Calculated properties

iron aluminum silicide (Fe$_3$Al$_2$Si) (P$\bar{3}$m1), Ru dopant on a Fe site (8-fold site), 1 out of 27 by OFR2 → density of states N(E) averaged over approximately E$_F$ ± 0.4 eV 0.861 states/eV per atom, spin polarization P close to the Fermi level -37.91 %, net spin magnetization integrated over the cell 8.339 Bohr magnetons, highest spin moment of any atom 0.504 Bohr magnetons